{"formula": "MoVS3Te", "sg": "P3m1", "xc": "LDA", "electronic DOS in a window of about ±0.4 eV centered on the Fermi energy [states/eV per atom]": 0.383, "spin polarization near the Fermi level [%]": -22.75, "largest atomic spin magnetic moment [Bohr magnetons]": 0.719}